DFT results

## Ti4Mn2Si5 (space group Ibam)
DFT-r2SCAN results
V/N: 14 Å3/atom

## Co7Mn9 (space group Pm-3m)
DFT-r2SCAN results
minimum Mn–Co interatomic distance: 2.44 Å
dNN(Mn–Mn): 2.53 Å